Computed values

- α-cristobalite SiO₂(101) slab with single (Q3) silanols at a coverage of 4.9 nm⁻², Zr atom (in C6H17N2OZr; bonded to 2 N and O, and to 2 O of the surface) of the adsorbed product of the step O-Zr(NEtMe)3* + H2O → O-Zr(NEtMe)2(OH)* + HNEtMe (earlier: Zr(NEtMe)4 binds at O-H and loses NEtMe as HNEtMe), coverage 0.61 per nm²: HSE06 ΔSCF on r2SCAN+rVV10 geometries (remark: its lab check passed, but had no case like this; its calibration, in a metal, may not carry over; the product may have lower forms; less sure for a transition metal in a compound) Zr 3d5/2 core-electron binding energy (CEBE) from the adsorbate-free substrate's vacuum level on a scale anchored to one measured line 186.33 eV
- hydroxylated monoclinic ZrO2(-111), with 4.5 bridging OH per nm², surface Zr atom (bonded to 6 O, and to Cl of the adsorbate; 1.7 Å below the adsorbate-free surface's top heavy atom) beside reacted HCl (split into Cl (on Zr) and H (on O)), coverage 0.75 per nm²: HSE06 ΔSCF on r2SCAN+rVV10 geometries (remark: its lab check passed, but had no case like this; its calibration, in a metal, may not carry over; other products may be lower; less sure for a transition metal in a compound) Zr 3d5/2 core-electron binding energy (CEBE) from the adsorbate-free substrate's vacuum level on a scale anchored to one measured line 186.25 eV